Within transition-state theory on r2SCAN+rVV10 (no better than guessing on published processes), the initial uptake of (cyclopentadienyl)tris(dimethylamido)hafnium with no inhibitor on clean Ir(111) vs. amorphous SiO₂ with 4.1 OH/nm² (precursor partial pressure 10 Pa) (remark: this method missed its lab check on sticking probabilities; first steps on ideal surfaces, not a film's selectivity; one patch of a glass that a learned potential made; the slab has a lower form; this approach missed its lab check on selectivity; uptake on Ir(111) may be too high) is found to have a lg of the substrate-to-substrate uptake rate ratio, Ir(111) divided by SiO₂, T = 150 °C of 0.0, a lg of the substrate-to-substrate uptake rate ratio, Ir(111) divided by SiO₂, T = 250 °C of 0.0 and a lg of the substrate-to-substrate uptake rate ratio, Ir(111) divided by SiO₂, T = 350 °C of 0.0.